DFT results

1. Ca₄NPSe (No. 63): r²SCAN energy of formation -1.52 eV per atom
2. CsRbH2Se2 (P1): r²SCAN mean electronic relative permittivity 2.849, long-wavelength refractive index (mean over directions) 1.688
3. SrNiCu₂ (No. 166): PBEsol (remark: without LO-TO splitting) top optical phonon 258 cm⁻¹
4. In₃Ga₃N₅As (No. 156): PET-OMat-S (machine-learned potential) energy of formation -0.11 eV per atom